crystal & case & functional & remark & result \\
\hline
dissociation of adsorbed CH$_{3}$CH$_{2}$OH into adsorbed CH$_{2}$CH$_{2}$OH and H on Ru(0001) at an EtCp precoverage of 1.9 nm⁻² & cell cross-section 1.59 nm^2 & rev-vdW-DF2 & this method missed its lab check on clean surfaces' barriers & activation barrier from the adsorbed reactant 0.90 eV; reverse activation barrier from the separately adsorbed products 1.11 eV \\
BH$_{3}$* → BH$_{2}$* + H* on acac-precovered Rh(111) (1.3 acac/nm²) & 1.57 nm² cell, acac: acetylacetonate & rev-vdW-DF2 & this method missed its lab check on clean surfaces' barriers & activation barrier from the adsorbed reactant 0.09 eV \\